Simulation summary

1. the reaction Rh(CH3C(O)CHC(CH2)O)(acac)* → Rh(acac)* + CH3C(O)CHC(CH2)O* on Rh(211), acac: acetylacetonate: rev-vdW-DF2 length of the breaking Rh-O bond in the transition state 2.32 Å, magnitude of the TS imaginary frequency with the slab atoms held fixed 31 cm⁻¹, transition-state net Bader charge of the adsorbate -0.81 e, ZPE correction to E_a,fwd -0.01 eV